Simulation summary

Within r2SCAN+rVV10, F-covered Ag(100) at a coverage of 12.0 F atoms/nm², starting from the clean surface (1.33 nm² slab cell) (remark: a rebuilt layer, which a real surface needn't reach; from a provisional projection) is found to have a baseline mean ICOHP per surviving Ag–Ag back bond, prior to modification, surface Ag that goes on to bond 1 added F of -0.59 eV and a post-modification mean ICOHP of surviving Ag-Ag back bonds at surface Ag bonded to 1 added F of -0.59 eV.